Computed values

According to r2SCAN+rVV10, one Pt adatom at the A step of Hf(0001), the step with a square microfacet (remark: the program warned about an electronic state; the slab's magnetism may be an artefact) has a ΔE(terrace → step foot) of -0.673 eV.